DFT results

ZrHfSnTe6 (P3m1); rev-vdW-DF2; ΔE_f: -0.59 eV/atom
V3Mo3Ge2 (Pmm2); MACE-MPA-0 (machine-learned potential); ΔE_f: -0.25 eV/atom
β-PbO2 (P42/mnm); LDA (remark: doubtful: it includes the strain energy of another functional's geometry); ΔE_f: -1.15 eV/atom [measured: formation enthalpy -277.4 kJ/mol (tetragonal, 298 K)]
NaLi2MoF6 (R-3); HSE06 (remark: doubtful: it includes the strain energy of another functional's geometry); ΔE_f: -2.84 eV/atom
Ti4Co8Sn3Si (R-3m); PBEsol; ΔE_f: -0.48 eV/atom
MoMn3Te4 (P-43m); PBEsol (remark: doubtful); ΔE_f: 0.04 eV/atom
Ag4InSn2Sb (I4/mmm); WC (remark: doubtful: it includes the strain energy of another functional's geometry); ΔE_f: 0.21 eV/atom
Nb4V2Mo3 (P-3m1); PET-OMat-S (machine-learned potential); ΔE_f: -0.04 eV/atom
BiInSe2Te (R-3m); LDA (remark: doubtful: it includes the strain energy of another functional's geometry); ΔE_f: -0.34 eV/atom
Y6O6TeS2 (P-31m); MACE-MPA-0 (machine-learned potential); ΔE_f: -3.15 eV/atom
NpNi2 (R-3m); LDA; ΔE_f: -0.02 eV/atom
Ti4NbCN4 (R3m); BEEF-vdW (remark: doubtful: it includes the strain energy of another functional's geometry); ΔE_f: -1.37 eV/atom